{"compound": "AuFe2Zn", "space_group": "#123", "method": "GGA-PBEsol", "vL (polycrystal) [km/s]": 4.755, "transverse sound velocity vt of the polycrystalline aggregate [km/s]": 2.420, "ΘD (elastic) [K]": 341.6}
{"compound": "B2Al2N3As", "space_group": "#25", "method": "r²SCAN", "density [g/cm3]": 4.007, "avg. NN distance rNN [angstrom]": 1.755, "cell parameter a [angstrom]": 2.812, "b-axis length [angstrom]": 3.078, "unit-cell parameter c [angstrom]": 9.219, "average B-site bond length (first coordination sphere) [angstrom]": 1.675}
{"compound": "Ag2AlGaS3Te", "space_group": "P1", "method": "r²SCAN", "electron effective mass m* [mₑ]": 0.19}
{"compound": "hafnon (HfSiO4)", "system": "+3% biaxial strain in the (001) plane", "method": "MACE-MPA-0+D3(BJ) (machine-learned potential)", "ΔE vs. the undeformed cell [meV atom⁻¹]": 22.11, "direction-averaged in-plane stress σip (positive for tension) [GPa]": 9.869}
{"compound": "InMoO4F", "space_group": "#12", "system": "+1.5% uniaxial strain along [001]", "method": "GGA-PBEsol", "lowest zone-centre optic mode frequency (negative when imaginary) [cm⁻¹]": 23.55, "⟨ε∞⟩": 3.018, "static refractive index n(0) averaged over directions": 1.737}
{"compound": "InGaAl2B2Sb6", "space_group": "#8", "method": "vdW-DF3-opt2", "calculated band gap [eV]": 0.00}
{"compound": "Sn2O3", "space_group": "P21/c", "method": "MS0", "calculated minimum direct band gap [eV]": 1.656}
{"compound": "BaCo2B2", "space_group": "#139", "method": "GGA-PBEsol", "K0 [GPa]": 106}
{"compound": "CdSnGeZnSe4", "space_group": "#6", "method": "HSE", "electron effective mass m* [mₑ]": 0.29}
{"compound": "Ca2Si3", "space_group": "#71", "method": "r2SCAN+D3(BJ)-ATM", "cell volume per atom [A^3/atom]": 20.5}
{"compound": "Rb3TaSeTe3", "space_group": "#160", "method": "PET-OMat-S (machine-learned potential)", "cell volume per atom [A^3/atom]": 43.9}
{"compound": "Ti4Cd3", "space_group": "#191", "method": "GGA-PBEsol", "density of states N(E) averaged over approximately EF ± 0.2 eV [states/eV per atom]": 1.237, "spin polarization ratio near the Fermi energy [%]": -9.85, "Voigt–Reuss–Hill shear modulus [GPa]": 50.00, "polycrystalline Young's modulus (Hill) [GPa]": 129.9, "elastic stiffness coefficient c11 [GPa]": 183.1, "elastic stiffness coefficient c12 [GPa]": 69.58}
{"compound": "Be2Zn2TeS3", "space_group": "Cm", "method": "r²SCAN", "calculated minimum direct band gap [eV]": 2.498}
{"compound": "PdPtGe2S4Se2", "space_group": "#8", "method": "mTASK", "hole effective mass (harmonic mean over directions) [mₑ]": 0.978}
{"compound": "Rb2SF4Br2", "space_group": "#139", "method": "GGA-PBEsol", "elastic stiffness coefficient c33 [GPa]": 16.81, "elastic stiffness coefficient c44 [GPa]": 3.32, "isotropic Poisson ratio (VRH)": 0.359, "vL (polycrystal) [km/s]": 2.510, "transverse sound velocity vt of the polycrystalline aggregate [km/s]": 1.177, "ΘD (elastic) [K]": 135.9}
{"compound": "RbLaTl2Br6", "space_group": "R3", "method": "HSE", "calculated band gap [eV]": 4.76}